Q: What does LAK give for a sheet of HfZrSn2N4Cl4 (remark: doubtful: it includes the strain energy of another functional's geometry)?
A: The mixing energy relative to isostructural ZrSnN2Cl2 and HfSnN2Cl2 sheets is 0.092 meV/atom.